| formula | symmetry | system | method | remark | result |
|---|---|---|---|---|---|
| Ti2AlC MAX phase | P63/mmc | - | hybrid DFT (HSE06) | not checked against measurements | G/A (ballistic) across (0001) 0.170 ×10¹⁵ S/m²; G/A (ballistic) across (10-10) 0.537 ×10¹⁵ S/m²; G/A (ballistic) across (11-20) 0.515 ×10¹⁵ S/m²; G/A (ballistic) across (10-11) 0.533 ×10¹⁵ S/m²; direction-averaged specific Sharvin conductance 0.447 ×10¹⁵ S/m² |
| Heusler SnPd2Lu | - | geometry optimized at the r²SCAN level | DFT-PBEsol | - | G/A (ballistic) across (001) 0.518 ×10¹⁵ S/m²; G/A (ballistic) across (110) 0.546 ×10¹⁵ S/m²; G/A (ballistic) across (111) 0.559 ×10¹⁵ S/m² |
| SrCd2 | Imma | r2SCAN structure, axes a < b < c | r²SCAN+SOC | - | G/A (ballistic) across (001) 0.347 ×10¹⁵ S/m²; G/A (ballistic) across (100) 0.364 ×10¹⁵ S/m²; G/A (ballistic) across (010) 0.338 ×10¹⁵ S/m²; G/A (ballistic) across (110) 0.357 ×10¹⁵ S/m²; G/A (ballistic) across (101) 0.368 ×10¹⁵ S/m²; G/A (ballistic) across (011) 0.347 ×10¹⁵ S/m² |
| AlZr3N | Cmcm | at the r2SCAN equilibrium geometry, lattice constants ordered a < c < b | LAK | - | G/A (ballistic) across (001) 0.389 ×10¹⁵ S/m²; G/A (ballistic) across (100) 0.714 ×10¹⁵ S/m²; G/A (ballistic) across (010) 0.216 ×10¹⁵ S/m²; G/A (ballistic) across (110) 0.688 ×10¹⁵ S/m²; G/A (ballistic) across (101) 0.680 ×10¹⁵ S/m²; G/A (ballistic) across (011) 0.345 ×10¹⁵ S/m² |